DFT results

Calculations on TaNiAu intermetallic (C2/m) with r²SCAN yield an unscreened intraband plasma energy of 3.98 eV, a lowest bare plasma energy over all polarisations of 2.88 eV, a lowest volume plasmon energy E_p of 13.77 eV, an absorptance averaged over the solar spectrum in the opaque limit of 46 %, a light transmittance τ_v of a 10 nm layer of 18 % and an energy width ΔE of the hyperbolic window of 0.00 eV.